Simulation summary

HSE06-D3//r2SCAN+rVV10 gives atomic Cl adsorbed on α-cristobalite SiO2(101) with 4.9 Si-CH3 per nm² (adsorbate density 0.61 nm^-2) (remark: not checked against measurements; at best metastable, as a reacted form is lower in r2SCAN+rVV10) an adsorption energy E_ads (negative = exothermic) of -0.24 eV and an E_ad referenced to 0.5 Cl2 of 1.08 eV.

PBE0-D3(BJ)//ωB97X-D3(BJ) predicts that the gas-phase dissociation SnCl3(OtBu) → SnCl3 + OtBu (remark: not checked against measurements) has a D_0 of 2.99 eV.

r2SCAN on r2SCAN+rVV10 geometries predicts that a surface Hf atom (bonded to 6 O, and to N of the adsorbate; 1.3 Å below the adsorbate-free surface's top heavy atom; one of 2 alike) beside the adsorbed product of the step SiMe3(NMe2) → SiMe3* + NMe2* on bare monoclinic-phase HfO2 (-111) substrate (0.76 nm⁻² coverage) (remark: the product may have lower forms) has an initial-state Bader charge of Hf (no core hole) of 2.60 e, a Q_Bader of Hf (final state, incl. core-hole charge) of 2.71 e and a max–min spread in initial-state Hf 4f7/2 chemical shifts among like atoms of 0.31 eV.

DFT-r2SCAN predicts that a freestanding 3.05-nm-thick (10-10)-oriented thin film of Ru in #194 (26 atomic planes, top and bottom Ru-terminated and truncated 0.78 Å above the next plane, [1-210] transport at 300 K) (remark: not checked against measurements; magnetic here, unlike the bulk, perhaps spuriously; functionals differ widely on its moments) has a ballistic-limit G/W (chemical potential shift Δμ = -0.2 eV) of 51.3 G₀/nm, a ballistic-limit G/W (chemical potential shift Δμ = -0.1 eV) of 51.1 G₀/nm, a ballistic-limit G/W (chemical potential shift Δμ = +0.1 eV) of 49.0 G₀/nm and a ballistic-limit G/W (chemical potential shift Δμ = +0.2 eV) of 50.4 G₀/nm.

LAK on r2SCAN geometries gives Sc-doped ZnO (P63mc, 2.78% of Zn sites substituted, 1.2×10²¹ cm⁻³) (neutral dopants in a periodic supercell, undoped r2SCAN lattice parameters, without SOC) (remark: not checked against measurements) a Fermi energy measured from the bottom of the conduction band for rigid filling of the undoped host bands with as many electrons of 1.181 eV and a rigid-band density of states at the Fermi level of the undoped host at the same electron concentration of 2e+21 per eV per cm³.

optB88-vdW//rev-vdW-DF2 gives the reaction CCHCCHC* → CCHC* + CHC* on Co(0001) (remark: the same calculation in rev-vdW-DF2 missed its lab check; the barrier may be too low, as DFT didn't follow the whole path) an intrinsic activation energy of the surface step, from the adsorbed reactant of 1.25 eV.

DFT-r2SCAN predicts that an O atom (bonded to 1 In, 1 Ga and 2 Zn; 2.95 Å from the defect) at an O vacancy (charge 0; the missing O was bonded to 2 Ga and 1 Zn; nearest metals Zn at 1.4 Å, Ga at 1.7 Å, Ga at 2.8 Å, Ga at 3.6 Å and In at 3.7 Å) in low-density non-crystalline InGaZnO4 (mass density 5.24 g/cm³) (remark: such values missed their lab check; a learned potential made the glass) has a ¹⁷O C_Q of 2.70 MHz and an EFG asymmetry parameter η of 0.70.

rev-vdW-DF2//r2SCAN+rVV10 predicts that the reaction O-Ti(OiPr)3* + H2O → O-Ti(OH)(OiPr)2* + iPrOH (co-reactant's ligand exchange; following O-H* + Ti(OiPr)4 → O-Ti(OiPr)3* + iPrOH; the grafted Ti is bonded to one O and one OH of the surface) on hydroxylated anatase TiO2(001) with 4.7×10¹⁴ cm⁻² terminal OH groups (slab model with a 1.28 nm² lateral cell) (remark: not checked against measurements) has a reactant adsorption energy (negative if bound) of -0.57 eV and an E_rxn at the most stable site found (separated products vs. separated reactants) of 0.17 eV.

transition-state theory on optB88-vdW//r2SCAN+rVV10 predicts that the reaction Mo(NtBu)2(NMe2)2 → Mo(NtBu)2(NMe2)* + NMe2* (Mo(NtBu)2(NMe2)2 = bis(tert-butylimido)bis(dimethylamido)molybdenum) at a full inhibitor layer of aniline (bound by aniline → C6H6N* + ½ H2; 2.6 per nm²), less one molecule per cell, on clean Mo(110) (1.54 nm² periodic slab, gas held at 10 Pa) (remark: not checked against measurements; an unconfirmed saddle; with estimated vibrations) has a log10 of the rate constant from the adsorbed state in s⁻¹ at 250 °C of 5.0.

rev-vdW-DF2 gives an adlayer of PF3 on Co/Si-terminated CoSi2(110) (1.21 nm² cell) (remark: not checked against measurements) an integral adsorption energy per adsorbate at 0.8 nm⁻² (negative if bound) of -1.46 eV, an integral adsorption energy per adsorbate at 1.6 nm⁻² (negative if bound) of -1.48 eV, an integral adsorption energy per adsorbate at 2.5 nm⁻² (negative if bound) of -1.48 eV, an integral adsorption energy per adsorbate at 3.3 nm⁻² (negative if bound) of -1.49 eV, an integral adsorption energy per adsorbate at 4.1 nm⁻² (negative if bound) of -1.39 eV and an integral adsorption energy per adsorbate at 4.9 nm⁻² (negative if bound) of -1.31 eV.

HSE06//r2SCAN+rVV10 predicts that bare Si(100), with buckled dimers (p(2×2)) (1.18 nm² cell) has a highest occupied state of the slab's upper half relative to the vacuum level of -5.50 eV and a CBM of the slab's upper half vs. vacuum of -4.79 eV.

a collision-limit estimate on CCSD(T)//PBE0-D3(BJ) predicts that the gas-phase reaction Nb(NtBu)(OH)3 → Nb(NtBu)(OH)2 + OH (remark: not checked against measurements) has a log10 of the upper limit to the high-pressure-limit rate constant (s⁻¹) at 200 °C of -34.6, a log10 of the upper limit to the high-pressure-limit rate constant (s⁻¹) at 300 °C of -25.3 and a log10 of the upper limit to the high-pressure-limit rate constant (s⁻¹) at 400 °C of -18.7.